With ωB97M-V/SMD//B3LYP-D4, we obtain for the intermediate in the aqueous cleavage of the Si-F bond of SiH(SiH3)2-F (a cluster model of silicon after a halogen's etch) by OH⁻ (3 further explicit waters, etchant at 1 mol/L, associative path; at this point: adduct) a Si-F Wiberg bond order (bond to the leaving group) of 0.32, an intrinsic atomic orbital charge on the central Si of 0.75 e, an intrinsic atomic orbital charge on the leaving F of -0.67 e and a Si-O Wiberg bond order (new bond) of 0.52. With ωB97M-V/SMD//B3LYP-D4, we obtain for the second intermediate in the aqueous cleavage of the Si-F bond of Si(OSiH3)3-F (a cluster model of fluorinated SiO2) by water (helped by H3PO4) (3 further explicit waters, etchant at 1 mol/L, associative path; at this point: adduct) (remark: a structure keeps a stray imaginary mode) a Si-F Wiberg bond order (bond to the leaving group) of 0.47, an intrinsic atomic orbital charge on the central Si of 1.89 e and an intrinsic atomic orbital charge on the leaving F of -0.61 e. Calculations on the second transition state in the aqueous cleavage of the Si-F bond of Si(OSiH3)(OH)2-F (a cluster model of fluorinated SiO2) by acid hydrolysis with H3O⁺ (3 further explicit waters, etchant at 1 mol/L, associative path; at this point: H transfer) with ωB97M-V/SMD//B3LYP-D4 yield a Si-F Wiberg bond order (bond to the leaving group) of 0.50, an intrinsic atomic orbital charge on the central Si of 1.94 e and an intrinsic atomic orbital charge on the leaving F of -0.65 e. With ωB97M-V/SMD//B3LYP-D4, we obtain for the intermediate in the aqueous cleavage of the Si-F bond of SiH3-F by water (helped by HF) (3 further explicit waters, etchant at 1 mol/L, associative path; at this point: adduct) a Si-F Wiberg bond order (bond to the leaving group) of 0.54, an intrinsic atomic orbital charge on the central Si of 1.07 e, an intrinsic atomic orbital charge on the leaving F of -0.63 e and a Si-O Wiberg bond order (new bond) of 0.18.